Task: estimate the HSE06 result for Pd4In3Sn3 in P-1 (remark: doubtful: it includes the strain energy of another functional's geometry).
Answer: energy relative to the P2/c order 2.293 meV/atom

Task: estimate the PBEsol result for In4HgTe3 in Pmmm (remark: doubtful).
Answer: energy relative to the P2/c order 19.48 meV/atom

Q: What does HISS give for InNbO4 in Cc (remark: doubtful: it includes the strain energy of another functional's geometry)?
A: The energy relative to the P2/c order is 70.01 meV/atom.

Task: estimate the MACE-MPA-0 (machine-learned potential) result for ordered NbAl0.5Ga0.5 in F222.
Answer: energy relative to the P2/c order -10.87 meV/atom